Simulation summary

initially clean Ru(0001) after adsorption of 4.0 F atoms per nm², reaction F(g) → F(surface), lateral cell area of 0.76 nm²
functional: r2SCAN+rVV10
remark: this method missed its lab check
cumulative average reaction energy up to this coverage, starting from zero: -4.21 eV

InGaZnO4 (amorphous, low density, 4.75 g/cm³), Zn atom (bonded to 4 O; 3.61 Å from the defect) (the higher in coupling of 2 such) at interstitial H (charge +1; as a hydroxyl; nearest metals In at 2.6 Å, In at 2.6 Å, Ga at 2.8 Å, Zn at 3.4 Å and In at 3.5 Å)
functional: LAK on r2SCAN geometries
remark: such values missed their lab check; a learned potential made the glass
⁶⁷Zn quadrupolar coupling constant C_Q: 27.0 MHz

otherwise H-terminated Si(001)-(2×1) with nonrebonded SB steps, reaction PH3(g) → PH2* + H* (dissociative adsorption) at two neighbouring atoms of a step's edge (bare Si and bare Si), 4.73 nm² slab cell
functional: RPBE//r2SCAN+rVV10
remark: r2SCAN+rVV10 missed its lab check on barriers; a spin crossing wasn't calculated
E_a from the adsorbed state: 0.09 eV
transition-state energy relative to the separated reactants: -0.27 eV
activation energy for the back reaction: 1.57 eV

monoclinic Hf0.5Zr0.5O2 (P21/c) with 3.12% of its metal sites occupied by Ge and 3.12% of its O sites empty, the vacancies being uncompensated, zero stress, one Zr16Hf15GeO62 special quasirandom structure (SQS)
functional: r2SCAN+rVV10
remark: not checked against measurements
B_VRH: 188 GPa
Hill-averaged shear modulus: 91 GPa